Computed values

near-interface Si vacancy in HfO$_2$/Si(001), 8.5 Å into the Si from interface 1, the upper (001) face of Si against HfO2, at a site bonded to 4 Si, Fermi level at the VBM of Si, against Si | HSE06 (remark: one site in one model; not checked against measurements) | formation energy (q = +2): 4.16 eV | formation energy (q = +1): 3.95 eV | formation energy (q = 0): 4.21 eV | formation energy (q = -2): 5.86 eV
adsorbed CF$_3$CO on Ru(0001) | r²SCAN+rVV10//rev-vdW-DF2 (remark: the same calculation in rev-vdW-DF2 missed its lab check) | ΔE$_f$ [H$_2$O(g)/CH$_4$(g)/HF(g)/H$_2$(g) reference]: 3.62 eV